## Al2GaInB2Sb6 (C2)
LAK results
remark: doubtful: it includes the strain energy of another functional's geometry
energy of mixing from InAlBSb3 and GaAlBSb3 in the Imm2 structure: 5.690 meV/atom